First-principles data

When CuInSiO4 [Imma] is calculated with HSE06 hybrid DFT, the calculated widest gap near the Fermi level is 1.595 eV and the calculated gap between filled and empty levels is 1.595 eV.
When a neutral Rh vacancy (site 1 of 3) in La2HfRh4Ge3 [P-4m2] (30-atom cell) is calculated with HSE06 hybrid DFT, the density of states within about 0.4 eV of the Fermi level is 0.431 states/eV per atom.
When HfSnSe4 [P-3m1] is calculated with HSEsol, the calculated widest gap near the Fermi level is 1.057 eV and the calculated gap between filled and empty levels is 1.057 eV.
When W2Mo2NbCrC6 [Cm] is calculated with LAK, the density of states within about 0.4 eV of the Fermi level is 0.326 states/eV per atom.
We ran DFT (PBEsol) on SnSi3Ge2C2 [Pm] and found that its calculated band gap is 0.00 eV.
We ran MACE-MPA-0 (machine-learned potential) on the (010) surface plane of Bi2InSbTe6 [Imm2] (6.3 Å thick film) and found that its surface energy is 0.13 J/m2.
When Sr2NiF6 [P-3m1] is calculated with HSE06 hybrid DFT, the energy of formation is -3.47 eV/atom.
We ran r2SCAN meta-GGA on neutral V(O) (site 4 of 8) in ordered Mg0.375Zn0.625O [Pm] (32 atoms per supercell, pure elements as reference) and found that its defect formation energy is 4.25 eV.
We ran DFT (PBEsol) on the (10-10) surface of TiNi2Si6 [P-3m1] (12.8 Å film) and found that its density of states within about 0.2 eV of the Fermi level is 0.377 states/eV per atom.
When a (001) film of TiZnBi (about 14 Å thick ({001} on the underlying tetragonal axes), with Sb for the outermost Bi) is calculated with DFT (PBEsol), the calculated band gap is 0.00 eV.
When Al(Mg) in Mg2LaPd [Cmcm] (1 of 12 replaced) is calculated with optB88-vdW (remark: doubtful: it includes the strain energy of another functional's geometry), the substitution energy is -0.41 eV.
We ran MS-B86bl on Si(Ge) in Ti3Ge [I4/mmm] (1 of 9 replaced) (remark: doubtful: it includes the strain energy of another functional's geometry) and found that its substitution energy is 0.05 eV.
When Hf(Zr) in Zr6GaBi [Pm-3] (1 of 24 replaced) is calculated with DFT (PBEsol), the density of states within about 0.4 eV of the Fermi level is 1.206 states/eV per atom.
We ran r2SCAN meta-GGA on Cu substituting for Si in Ta2Si [I4/mcm] (1 in 8) and found that its substitution energy is 1.27 eV.
When the (100) surface of Sr2Cu2CoO2Se2 [I4/mmm] (3.9 Å film) is calculated with PBEsol+DMFT, the largest lasting moment of a d shell in the paramagnet is 1.955 μB and the largest instantaneous moment of a d shell is 2.012 μB.
We ran HSE06 hybrid DFT on Sc3Zn4SnSi [P-6] and found that its density of states within about 0.4 eV of the Fermi level is 0.304 states/eV per atom, its shear modulus (Hill average) is 64.45 GPa, its Young's modulus (Hill average) is 155.6 GPa, its highest zone-centre vibration of the computed cell is 320.2 cm⁻¹, its energy of mixing from Sc3Zn4Si2 and Sc3Zn4Sn2 in the P-62m structure is 4.698 meV/atom and its Poisson's ratio (Hill average) is 0.207.
When a neutral H interstitial in Be12Pd [I4/mmm] (52-atom cell) is calculated with vdW-DF-cx, the density of states within about 0.4 eV of the Fermi level is 0.154 states/eV per atom.
We ran DFT (PBEsol) on neutral Au(Ga) (4-fold site) in Ca2MgAu4Ga3 [P-4m2] (30 atoms per supercell) and found that its density of states within about 0.4 eV of the Fermi level is 0.428 states/eV per atom.
When the (11-20) surface plane of Ga4BAs3Sb2 [R3m] (8.0 Å thick film) is calculated with HISS, the calculated band gap is 1.33 eV.
We ran DFT (PBEsol) on HfTi2MoN4 [P-3m1] and found that its elastic constant C33 is 625.3 GPa, its elastic constant C44 is 178.1 GPa, its Poisson's ratio (Hill average) is 0.250, its longitudinal speed of sound in a polycrystal is 7.789 km/s, its transverse speed of sound in a polycrystal is 4.500 km/s and its elastic Debye temperature is 686.0 K.
When the (001) surface of FrVTe2 [C2/c] (5.6 Å film) is calculated with r2SCAN+D3(BJ), the ionization energy is 4.63 eV.
When MnB2TiO6 [R-3] is calculated with HSE06 hybrid DFT, the calculated widest gap near the Fermi level is 3.086 eV, the calculated gap between filled and empty levels is 3.086 eV and the largest spin moment on one atom is 4.474 μB.
We ran HSE06 hybrid DFT on IrRhIn2 [Fm-3m] (remark: doubtful: it includes the strain energy of another functional's geometry) and found that its energy of formation is -0.43 eV/atom.
We ran HSE06 hybrid DFT on the (110) surface plane of chalcopyrite Ga0.5Al0.5As (6.0 Å thick film) and found that its calculated smallest direct gap is 1.071 eV.
When Ge(Si) in YMo2Si2C [P4/mmm] (1 of 16 replaced) is calculated with HSE06 hybrid DFT, the density of states within about 0.4 eV of the Fermi level is 0.352 states/eV per atom.
We ran r2SCAN+rVV10 on the (010) surface plane of Sc2CoSiGe [C2/m] (3.9 Å thick film) and found that its surface energy is 2.15 J/m2.
When an atomically thin sheet of IrSF [P3m1] (2L) is calculated with rVV10, the calculated band gap is 0.78 eV.
When Sb substituting for As in Fr3Cu3As2 [R-3m] (1 in 8) is calculated with r2SCAN meta-GGA, the substitution energy is 0.26 eV.
When Ca2Ag3AuGe2S4Se4 [P2] is calculated with PBEsol+D3 (remark: doubtful: it includes the strain energy of another functional's geometry), the energy of mixing from CaAu2GeS2Se2 and CaAg2GeS2Se2 in the C2 structure is 9.286 meV/atom.
When Ge(Bi) (9-fold site) in Ca5Bi3O [Fmmm] (1 of 12 replaced) is calculated with r2SCAN meta-GGA, the substitution energy is 0.69 eV.
When the (100) surface plane of LiVF4 [Cmmm] (9.6 Å thick film) is calculated with r2SCAN meta-GGA, the surface energy is 2.02 J/m2.
When a (110)-oriented slab of Sc2CuS (thickness ≈ 10 Å, indices referred to the ordered cell) is calculated with DFT (PBEsol), the density of states within about 0.2 eV of the Fermi level is 0.768 states/eV per atom.